First-principles data

RPBE run on MgPd7As2 (space group I4/mmm), (116) surface, slab: large finished: E_ads(S) from RPBE = -1.219 eV
RPBE run on lanthanum manganese germanide LaMn2Ge2 (space group I4/mmm), (001) face, slab: large finished: E_ads(S) from RPBE = -2.01 eV
RPBE run on LaCu3 (space group Pnma), (101) surface finished: E_ads(S) from RPBE = -2.522 eV
RPBE run on fcc Hf (111) surface, slab: large finished: E_ads(S) from RPBE = -3.17 eV
RPBE run on intermetallic BaLa4Ag5 (110) surface (space group P4/mmm), slab: large finished: E_ads(S) from RPBE = -2.59 eV
RPBE run on magnesium iron iridium boride Mg2FeIr5B2 (space group P4/mbm), (110) face finished: E_ads(S) from RPBE = -1.77 eV
RPBE run on scandium nickel phosphide Sc2Ni12P7 (space group P-6), (10-10) face, slab: large finished: E_ads(S) from RPBE = -1.80 eV
RPBE run on D0a TiCu3 finished: E_ads(S) from RPBE = -2.063 eV